- ScZrRuGa (P4mm, No. 99): r2SCAN elastic constant C11 228 GPa, elastic constant C12 73.3 GPa, elastic constant C13 102 GPa, elastic constant C33 153 GPa, elastic constant C44 76.7 GPa, elastic constant C66 71.6 GPa